Formula & Space group & Case & Method & Volume [Å³/atom] \\
\hline
Pd2CuSn2 & P-3m1 & - & AM05 & 18.1 \\
Ag2 Be1 Ge1 Se4 & I$\bar{4}$2m & - & r2SCAN meta-GGA & 23.0 \\
ordered Mg$_{0.8}$Hg$_{0.2}$S$_{0.2}$Te$_{0.8}$ & R3m & - & PET-OMAD-S (machine-learned potential) & 31.3 \\
Co1 In1 Sc2 & P4/mmm & -1.5% biaxial strain parallel to (100) & PET-OMat-S (machine-learned potential) & 18.6 \\
Hf1 Se1 Te1 & C2/m & at p = 6 GPa & rev-vdW-DF2 & 24.1 \\
Ga7P3As2Sb2 & R3m & - & PET-OMat-S (machine-learned potential) & 24.2 \\
magnesium cyanamide & R$\bar{3}$m & - & vdW-DF & 11.5 \\
stannite Cu$_2$ZnSiTe$_4$ & - & - & PET-OMat-S (machine-learned potential) & 27.3 \\